Simulation summary

| Formula | Space group | Case | Method | e²Qq/h of ¹¹⁵In [MHz] | Spin density integrated over the atom's Voronoi cell [electrons] |
|---|---|---|---|---|---|
| bixbyite In2O3 | Ia-3 | Ru on In's site, charge +1, spin 1, on the In site with 6 O at a mean 2.18 Å, about Ci symmetry, nucleus: In with 6 O at 2.12 to 2.22 Å, 3.83 Å from the atom with the most spin, mean of 2 alike | PBEsol on HSE06 geometries | -117 | 0.001 |